- CsC5 (Cmmm), (001) surface: r²SCAN+rVV10 surface energy 0.18 J/m2
- Ni8In4MoTe8 (P6_3/mmc, #194), (10-10) surface: r²SCAN+rVV10 surface energy 0.86 J/m2
- MnFe2B (Pnma), (010) surface: r²SCAN surface energy 2.58 J/m2
- BiSbTeSe2 (R3m, #160), (0001) surface: r²SCAN+rVV10 surface energy 0.18 J/m2
- Cr4ZrN5 (I4/m, #87), (310) surface: r²SCAN surface energy 1.46 J/m2
- MgAuTe2 (P-3m1), (0001) surface: r²SCAN+rVV10 (remark: perhaps lowered by a distortion) surface energy 0.21 J/m2
- Cu2In2Se3S (C2), (20-1) surface: r²SCAN surface energy 0.45 J/m2
- Sr2RhH6 (Fm-3m, #225), (111) surface: r²SCAN surface energy 0.54 J/m2
- Sn2Nb2O7 (P-1, #2), (100) surface: r²SCAN+rVV10 surface energy 0.38 J/m2
- Y7Zr8N16 (R-3m), (0001) surface: r²SCAN surface energy 0.63 J/m2
- Sc15VRu8OsPt7 (Cm, #8), (20-1) surface: r²SCAN surface energy 2.07 J/m2
- Li2Ga2GeS6 (Fdd2, #43), (011) surface: r²SCAN surface energy 0.41 J/m2
- MoO3 (P2_12_12_1, #19), (102) surface: r²SCAN+U surface energy 0.31 J/m2
- RbTl3Cr2V2Cl12 (Pm, #6), (010) surface: r²SCAN surface energy 0.12 J/m2
- GaSCl (R3m), (11-20) surface: r²SCAN+rVV10 surface energy 0.48 J/m2
- CaPd6Ag (P4/mmm, #123), (100) surface: r²SCAN+rVV10 surface energy 1.67 J/m2
- PbHg10RuSe4S8 (P1, #1), (10-3) surface: r²SCAN+rVV10 (remark: may be polar) surface energy 0.44 J/m2
- Y4Zr3O12 (P-1, #2), (111) surface: r²SCAN surface energy 0.99 J/m2
- ordered In0.5Al1.5Te3 (P3_2, #145), (2-1-11) surface: r²SCAN+rVV10 (remark: perhaps lowered by a distortion) surface energy 0.57 J/m2
- CaPdAl6 (P4/mmm), (112) surface: r²SCAN surface energy 1.20 J/m2
- PtHgCd2 (Fm-3m, #225), (100) surface: r²SCAN+rVV10 surface energy 0.74 J/m2
- Pd4AgHg3 (P4/mmm, #123), (112) surface: r²SCAN surface energy 0.99 J/m2
- Rb2GeBr4 (Pnma, #62), (011) surface: r²SCAN surface energy 0.10 J/m2
- KB4C2N3 (Amm2, #38), (100) surface: r²SCAN surface energy 0.29 J/m2